Sn4TeS3 (R3) | r²SCAN+rVV10 | calculated VBM–CBM gap: 0.8 eV
triclinic SrGeO3 (P-1) | DFT-HSE06 | heat of formation: -2.4 eV/atom